Simulation summary

formula, case, functional, remark, "summed infrared intensity of their stretches (before the step, field normal to the surface) [km/mol]"
otherwise H-covered Ge(110), "those unreacted Ge-H bonds that were held in place (9 per cell) around the step SiH4(g) → SiH3* + H* (at two bonded surface atoms (bare Ge and bare Ge)), 1.4 nm² cell", finite-field PBEsol, not checked against measurements; each bond is taken as a local mode, 133
otherwise H-terminated Si(110), "those unreacted Si-H bonds that were held in place (8 per cell) around the step Ge2H6(g) → GeH3* + GeH3* (at two bonded surface atoms (bare Ge and bare Ge)), lateral cell size 1.3 nm²", finite-field PBEsol, not checked against measurements; each bond is taken as a local mode, 57
"hydroxylated monoclinic HfO2(001), with 7.6 bridging OH per nm²", "those unreacted O-H bonds that were held in place (3 per cell) around the step O-H* + O-MoO2Cl* → (O)2MoO2* + HCl (earlier: MoO2Cl2 binds at O-H and loses Cl as HCl), 1.1 nm² cell", finite-field PBEsol, not checked against measurements; each bond is taken as a local mode, 20
(101)-oriented alpha-cristobalite SiO2 with 4.9 Q3 Si-OH surface sites per nm², "those unreacted O-H bonds that were held in place (4 per cell) around the step O-Ru(C5H5)* + H2O + H2O → O-Ru(OH)* + CpH + H2O (earlier: RuCp2 binds at O-H and loses Cp as CpH), lateral cell size 1.6 nm²", finite-field PBEsol, not checked against measurements; each bond is taken as a local mode, 13